{"formula": "Mg3Ir2P2", "sg": "C2/m", "xc": "r2SCAN", "mean atomic volume [Å3/atom]": 16}
{"formula": "HoOF", "sg": "R-3m", "xc": "r2SCAN", "mean atomic volume [Å3/atom]": 13}